A substitutional Na atom (Na_C) in diamond (carbon) (charge 0, spin 3/2, about Td symmetry, nucleus: C with 4 C at 1.54 to 1.55 Å, 2.54 Å from the atom with the most spin, mean of 12 alike) was studied in r²SCAN on HSE06 geometries (remark: in a test radical the isotropic part was over 25% off the all-electron value), where its A_iso(¹³C) equals 4.13 MHz and its ¹³C anisotropic hyperfine parameter b (A∥ = a + 2b) equals -0.45 MHz.

A B–S defect pair (B_C–S_C) in 4H-carborundum (4H polytype, charge 0, spin 1/2, on the hexagonal site of C and the quasi-cubic site of C, about C1 symmetry, nucleus: C with 4 Si at 1.84 to 1.89 Å, 1.84 Å from the atom with the most spin) was studied in r²SCAN on HSE06 geometries (remark: probably depends on the cell's size; in a test radical the isotropic part was over 25% off the all-electron value), where its A_iso(¹³C) equals 41.0 MHz and its ¹³C anisotropic hyperfine parameter b (A∥ = a + 2b) equals 0.76 MHz.